We ran r²SCAN on monoclinic Dy2O3 (C2/m) and found that its phonon free energy Fph(50 K) is 56 meV per atom, its phonon free energy Fph(100 K) is 53 meV per atom, its phonon free energy Fph(200 K) is 41 meV per atom, its phonon free energy Fph(298 K) is 21 meV per atom, its phonon free energy Fph(600 K) is -78 meV per atom and its phonon free energy Fph(1000 K) is -267 meV per atom.

We ran r²SCAN on Zn3MgS4 (I-42m) (remark: signs depend on the cell's orientation) and found that its d14 coefficient is -4.3 pC/N and its d36 coefficient is -4.2 pC/N.